Computed values

| formula | space group | theory | result |
|---|---|---|---|
| YbCaAsCl | R3m | r2SCAN+rVV10 | total DOS at the Fermi energy calculated with SOC 0.98 per eV per atom |
| Au2NiBa8 | C2/m | r²SCAN | total DOS at the Fermi energy calculated with SOC 0.85 per eV per atom |
| CaCoIr | Imma | r²SCAN | total DOS at the Fermi energy calculated with SOC 0.55 per eV per atom; cohesive energy per atom with spin-orbit coupling (SOC) 4.64 eV per atom |
| LaCuAgSn2 | I-4m2 | r²SCAN | total DOS at the Fermi energy calculated with SOC 0.28 per eV per atom |